Calculations on 1T-HfSe2 in P-3m1 (+1.6% biaxial strain in the (0001) plane, other dimensions held) with PBE+D3(BJ) yield a lowest zone-center optical phonon frequency (negative if imaginary) of 93.89 cm^-1.

With DFT (r2SCAN), we obtain for NiAs-type CrTe in P63/mmc (-1% uniaxial strain along [11-20]) a total magnetic moment per atom of 2.00 μ_B/atom. Measurements on unstrained CrTe (P63/mmc) find a saturation moment per atom of 1.25 μB.

With DFT-PBEsol, we obtain for orthorhombic tridymite (SiO2) in C222_1 (remark: doubtful) a harmonic average of the effective mass of holes over crystal directions of 2.422 m₀.

With PET-OMAD-S (machine-learned potential), we obtain for ordered Cd0.75Hg0.25Se in P3m1 a lowest zone-center optical phonon frequency (negative if imaginary) of 21.06 cm^-1.